Calculations on the band of the wag of NH2 bonded to N (mixed with the antisymmetric Mo-Cl stretch of Cl bonded to Mo; skeletal bend at Mo bonded to three Cl, N and O; one mode per cell) at the reacting site after the step O-MoCl4* + N2H4 → O-MoCl3(NHNH2)* + HCl (earlier: MoCl5 binds at O-H and loses Cl as HCl) on SiO2(101) (α-cristobalite, 4.9 single silanols/nm²) (1.6 nm² cell) with r2SCAN+rVV10 (remark: such values missed their lab check in r2SCAN+rVV10; the product may have lower forms) yield a harmonic wavenumber of 458 cm-1.